Simulation summary

Nd₂Sn₂O₇ [Fd3̄m, no. 227] by HSE06 (remark: 4f levels left out) → calculated min. direct gap 4.44 eV, calculated SOC-corrected band gap 4.43 eV [experiment: band gap = 3.5 eV (pyrochlore)]